First-principles data

Task: estimate the DFT-r2SCAN result for SrAcZn2 [Fm-3m].
Answer: average energy of a set of vacancies 1.19 eV

Task: estimate the DFT-r2SCAN result for CaGe3 [I4/mmm].
Answer: average energy of a set of vacancies 0.51 eV

Task: estimate the DFT-r2SCAN result for Cu2Ni15Sc2 [R-3m].
Answer: average energy of a set of vacancies 1.40 eV

Q: What does DFT-r2SCAN give for TaCoSi [Pnma]?
A: The average energy of a set of vacancies is 2.76 eV.